First-principles data

[r2SCAN] In2O (indium oxide) [No. 74]: ΔE_f = -1.0 eV atom⁻¹
[r2SCAN+U] KCoO2 [Pna21]: ΔE_f = -1.4 eV atom⁻¹